Simulation summary

| crystal | system | functional | remark | n-type Schottky barrier with polarisation pointing away from the interface [eV] | electron barrier height for polarization directed toward the interface [eV] | hole Schottky barrier height with polarization pointing away from the interface [eV] | EF − EV at the interface that the polarisation points towards [eV] |
|---|---|---|---|---|---|---|---|
| a shorted capacitor of polar (Pca21) HfO2 (001) between Ti(0001) electrodes | 8 cation planes thick, hcp Ti strained to fit the film, abrupt single-domain model, polarization counted from cubic fluorite | LDA on r2SCAN+rVV10 geometries | the same calculation in HSE06 missed its lab check | 0.89 | 0.68 | 3.39 | 3.61 |
| a shorted capacitor of wurtzite AlN (0001) between Al-ended CoAl(001) electrodes | 8 cation planes thick, CsCl-type CoAl strained to fit the film, abrupt single-domain model | PBEsol with a finer k-mesh on r2SCAN+rVV10 geometries | the same calculation in HSE06 missed its lab check | 1.40 | 2.40 | 2.85 | 1.85 |
| wurtzite AlN (0001) film sandwiched between short-circuited RuO2-terminated SrRuO3(001) electrodes | 8 cation planes thick, cubic perovskite SrRuO3 strained to fit the film, single domain | LDA on r2SCAN+rVV10 geometries | the same calculation in HSE06 missed its lab check; an electrode reconstructed; an interface reacted; sensitive to spin | 2.77 | 1.99 | 1.53 | 2.30 |
| tetragonal P4mm PbTiO3(001) ferroelectric capacitor with Pd(001) electrodes under short-circuit boundary conditions | 17 cation planes thick, ending in PbO, fcc Pd strained to fit the film, abrupt single-domain model | spin-polarized r2SCAN+rVV10 on geometries relaxed without spin | the same calculation in HSE06 missed its lab check | 1.46 | 0.67 | 0.56 | 1.35 |